First-principles data

formula	space group	system	method	remark	formation energy [eV]
InAl3N4	Pm	neutral N vacancy (site 3 of 8), 32-atom cell, from the pure elements	HSE	doubtful: it includes the strain energy of another functional's geometry	3.78
ordered W$_{0.75}$Mo$_{0.25}$	#12	neutral vacancy on the tungsten sublattice (V$_{W}$) (site 2 of 3), Mo-rich limit, 32-atom supercell	HSE	doubtful: it includes the strain energy of another functional's geometry	4.07
Si2GeSn	P1	neutral Ge-on-Si antisite (next to 3 Ge and 1 Sn), 32-atom cell, from the pure elements	PET-MAD-S 1.6 (machine-learned potential)	-	-0.14
ZnSnSiO5	Amm2	neutral Zn-on-Sn antisite, 48-atom cell, from the pure elements	TM	doubtful: it includes the strain energy of another functional's geometry	2.77
TiCo4Pt	F-43m	neutral Co vacancy, 24-atom cell, from the pure elements	r²SCAN	doubtful	1.05
Na2SiTeO6	R3	neutral Te vacancy, 40-atom cell, from the pure elements	SevenNet-0 (machine-learned potential)	-	11.55
Pb4CdSTe4	C2/m	neutral Te-on-Pb antisite (next to 3 S and 3 Te), 30-atom cell, from the pure elements	GGA-PBEsol	-	1.67
Zn$_{2}$MgO$_{3}$	#6	neutral vacancy on the magnesium sublattice (V$_{Mg}$) (site 2 of 2), 24-atom supercell, referenced to the pure elements	MACE-MPA-0+D3(BJ) (machine-learned potential)	-	7.71